Simulation summary

Formula, Symmetry, System, Functional, Result
cubic Pb2K2O3, "I213, #199", -, r2SCAN, ε_elec from r2SCAN 4.84
RbAsO2, Pbcm, -, HSE06, calculated smallest valence-to-conduction band separation at the same k-point 5.18 eV
tetragonal MoNbRbO6, "P41, #76", -, "r2SCAN, quasi-harmonic to first order", "average linear CTE at 300 K (r2SCAN) 4.8 ppm/°C; r²SCAN mean coefficient of linear thermal expansion (CLTE) between 300 and 1000 K 5.4 ppm/°C; Grüneisen γ (300 K, r²SCAN) 0.52; (∂P/∂T)_V at 300 K (r2SCAN) 1.03 MPa/K; αa (300 K, r2SCAN) 11.4 ppm/°C; linear thermal expansion coefficient along the b axis at 300 K (r2SCAN) 11.4 ppm/°C"
hexagonal PdCa2, "P-62m, #189", "wavelength: 633, thickness: 10", "PBEsol, from the optical spectrum", plasma frequency of the conduction electrons 2.57 eV
cubic PtBa2Te, "Fm-3m, #225", -, r2SCAN+rVV10, calculated bandgap energy 1.4 eV
Ba2NiH6, C2/m, -, r2SCAN+rVV10, magnetic moment per atom 0.0 μB/atom
trigonal SnAuTh, "P3m1, #156", -, r2SCAN, electron-phonon resistivity at 300 K 49 micro-ohm cm
orthorhombic HgRb2Te2, "Ibam, #72", -, r2SCAN, formation enthalpy -0.9 eV atom⁻¹
MgGaF5, C2221, -, r2SCAN+rVV10, density 4.15 g/cm³; decomposition energy ΔEd (compound minus competing phases) 15 meV/atom; E_coh 4.65 eV atom⁻¹
hexagonal MoScN2, "P63/mmc, #194", -, r2SCAN, formation enthalpy -1.1 eV atom⁻¹
monoclinic antimony oxybromide, "P21, #4", -, r2SCAN+rVV10, calculated smallest valence-to-conduction band separation at the same k-point 3.10 eV
Sr2AgO3, Immm, -, r2SCAN+rVV10, volume 15 Å³ per atom